First-principles data

PET-OMat-S (machine-learned potential) gives PtPdFe₆ (No. 123) an incompressibility of 124 GPa.

SevenNet-0 (machine-learned potential) predicts that Co₃Hf₃Ge₂Si (No. 174) has an incompressibility of 164 GPa.

DFT (PBEsol) gives SnSi2C3 (Cmc21) an incompressibility of 191 GPa.

r2SCAN meta-GGA gives Rh₃Si₂Se₂ (No. 166) an incompressibility of 133 GPa.

DFT (PBE) gives RuGe (No. 198) (with the lattice vectors of RuSi) an incompressibility of 284 GPa.

SevenNet-l3i5 (machine-learned potential) predicts that Hf₂LaRbO₆ (No. 123) has an incompressibility of 164 GPa.

r2SCAN meta-GGA predicts that Ge₅Sn₇ (No. 156) has an incompressibility of 51 GPa.

MACE-MPA-0 (machine-learned potential) gives SiGeO₄ (No. 65) an incompressibility of 246 GPa.